{"formula": "Sr2CoTaO6", "sg": "Fm-3m", "xc": "DFT-PBEsol", "mean frequency-normalised phonon line width from PBEsol at 300 K [%]": 2.8, "lattice thermal conductivity along the least conductive direction at 300 K (BTE, PBEsol) [W/mK]": 5.55, "PBEsol-BTE phonon thermal conductivity anisotropy factor (maximum/minimum) at T = 300 K": 1.00, "phonon thermal conductivity κph in the best heat-conducting direction at 300 K (Boltzmann transport, PBEsol functional) [W/mK]": 5.55, "Λ50 (PBEsol phonon BTE, 300 K) [nm]": 3.8, "average κL at 300 K without isotope scattering (PBEsol, phonon BTE) [W/mK]": 5.55}